First-principles data

HfTiN2 (P4/mmm)
functional: LAK
V/N: 10.9 Å³/atom